Calculated properties

r2SCAN meta-GGA gives a (001) slab of Pd8InGa2 in Immm, orthorhombic (18.2 Å thin film) a work function of 4.8 eV.

DFT (PBEsol) predicts that TiTaCo2 in P4/mmm, tetragonal has a lowest optical phonon at the zone centre (negative if imaginary) of 119.1 cm⁻¹.

HSE06 hybrid DFT gives a (11-20)-oriented slab of SrPtAs (about 11 Å thick, orientation given in the ordered crystal's axes, with sodium in place of the outermost strontium) a density of states within about 0.2 eV of the Fermi level of 0.442 states/eV per atom.

MS1 predicts that Ta3VFe4P4 in Pm, monoclinic (remark: doubtful: it includes the strain energy of another functional's geometry) has an energy of mixing from VFeP and TaFeP in the Pnma structure of 4.071 meV/atom.

HSE06 hybrid DFT predicts that substitutional La on the Sr site in SrAg3Al2 in P6/mmm, hexagonal (dopant: La, 25%) has a density of states within about 0.4 eV of the Fermi level of 0.429 states/eV per atom.

MACE-MPA-0 (machine-learned potential) predicts that YScSb in P4/nmm, tetragonal has an elastic constant C44 of 41.45 GPa, a Poisson's ratio (Hill average) of 0.250, a longitudinal speed of sound in a polycrystal of 4.823 km/s, a transverse speed of sound in a polycrystal of 2.784 km/s and an elastic Debye temperature of 311.2 K.

r2SCAN meta-GGA predicts that a neutral P monovacancy (site 3 of 3) in ordered GaP0.75As0.125Sb0.125 in Amm2, orthorhombic (32-site supercell, all Δμ = 0 relative to the elemental phases) has a formation energy of 3.8 eV.

PET-MAD-S 1.6 (machine-learned potential) gives substitutional Ge on the C site in Ti3C2Si in P63/mmc, hexagonal (site fraction 1/16) a substitution energy of 3.7 eV.

r2SCAN meta-GGA gives substitutional Li on the Pd site (site 1 of 5) in Pd7Ag5 in Pmm2, orthorhombic (site fraction 1/21) a density of states within about 0.4 eV of the Fermi level of 0.669 states/eV per atom.

HSE06 hybrid DFT predicts that a neutral O monovacancy (site 1 of 8) in Na2Te3Mo3O16 in C2, monoclinic (supercell size: 24 atoms) has a computed gap between filled and empty levels of 2.197 eV.

TASK gives substitutional Sr on the Ba site (5-fold site) in Ba3WO6 in C2/m, monoclinic (site fraction 1/12) a computed widest gap near the Fermi level of 3.772 eV and a computed gap between filled and empty levels of 3.772 eV.

DFT (PBEsol) predicts that HfMoCN in P31m, trigonal has a formation energy of -0.6 eV/atom.

DFT (PBEsol) gives Zn substituting for Co in Ir2CoNi in I4/mmm (11.1% Zn) a density of states within about 0.4 eV of the Fermi level of 1.448 states/eV per atom, a spin polarisation near the Fermi level of -1.87 % and a largest spin moment on one atom of 0.866 μB.

rVV10 predicts that a (110)-oriented slab of MoCr (t ≈ 10 Å, outermost Cr atoms replaced with W) has a computed band gap of 0.0 eV.

MACE-MPA-0 (machine-learned potential) predicts that substitutional Nb on the Hf site in HfTi5N5 in C2/m, monoclinic (site fraction 1/4) has a substitution energy of 1.4 eV.

EV93 predicts that a (101) slab of Cu2ZnBr4 in I-42m, tetragonal (5.0 Å thin film) has an electron affinity of 2.9 eV.